Calculated properties

compound  space group  method  electrons per atom (filled shells, Pd 4d)  band centre from the Fermi level (filled shells, Pd 4d) [eV]  electrons per atom (filled shells, Zn 3d)  band centre from the Fermi level (filled shells, Zn 3d) [eV]  electrons per atom (filled shells, In 5s)  band centre from the Fermi level (filled shells, In 5s) [eV]
PdZn11In  C2/m  r2SCAN meta-GGA  9.6  -3.76  10  -7.91  1.7  -5.07